First-principles data

HSE06 on r2SCAN geometries gives InGaZnO4 (R3m) with Mn on 11.1% of the Zn sites (1.4×10²¹ cm⁻³) (crystal with Ga and Zn in separate layers, periodic array of neutral dopants, at the undoped r2SCAN lattice, no spin-orbit coupling) (remark: not checked against measurements; the valence band edge is ill-defined) a calculated mean energy of the third-lowest majority-spin Mn d level in the gap (above the valence band edge) of 1.43 eV, a calculated bottom of the third-lowest majority-spin Mn d level in the gap (above the valence band edge) of 1.42 eV, a calculated top of the third-lowest majority-spin Mn d level in the gap (above the valence band edge) of 1.44 eV, a filling of the third-lowest majority-spin Mn d level in the gap of 100 % and a share on Mn of the third-lowest majority-spin Mn d level in the gap of 62 %.